First-principles data

Within r²SCAN+rVV10, the reaction BCl3(g) → BCl2* + Cl* (dissociative adsorption) at the two atoms of one dimer (bare Si and bare Si) on otherwise H-passivated Si(001)-2×1 surface (2.36 nm² surface cell) is found to have a length of the new B-Si bond in the product of 2.01 Å and a length of the new Cl-Si bond in the product of 2.08 Å.

Within r²SCAN+rVV10, the reaction BH3(g) → BH2* + H* (dissociative adsorption) at the two atoms of one dimer (bare Si and bare Si) on clean Si(001)-(2×1) surface with one C substituted just below the reaction site (2.36 nm² surface cell) is found to have a length of the new B-Si bond in the product of 1.94 Å and a length of the new H-Si bond in the product of 1.49 Å.

The reaction BH3(g) → BH2* + H* (dissociative adsorption) at the two atoms of one dimer (bare Si and bare Si) on clean Si0.5Ge0.5(001)-2×1 (2.46 nm² cell) was studied in r²SCAN+rVV10 (remark: one random arrangement of the alloy), where its length of the new B-Si bond in the product equals 1.94 Å and its length of the new H-Si bond in the product equals 1.50 Å.

Within r²SCAN+rVV10, the reaction BH3(g) → BH2* + H* (dissociative adsorption) at the two atoms of one dimer (bare Si and bare Si) on clean Si(001)-(2×1) surface with one Ga substituted just below the reaction site (2.36 nm² surface cell) is found to have a length of the new B-Si bond in the product of 1.95 Å and a length of the new H-Si bond in the product of 1.50 Å.